DFT results

a-Al2O3 covered by Zr3Ti
functional: r²SCAN with HSE06 band edges
remark: a learned potential made the glass; doubtful
hole barrier: 4.676 eV

4H-SiC–a-CaSiO3 interface
functional: r²SCAN with hybrid band edges
remark: a learned potential made the glass
hole barrier: 2.576 eV

crystalline HfTaC2 on amorphous HfO2 with 4.5 O/nm² between them
functional: r²SCAN with HSE06 band edges
remark: a learned potential made the glass; doubtful
hole barrier: 4.30 eV

4H-SiC–a-La0.9Ba0.1O1.45 interface
functional: r²SCAN with hybrid band edges
remark: a learned potential made the glass
hole barrier: 1.708 eV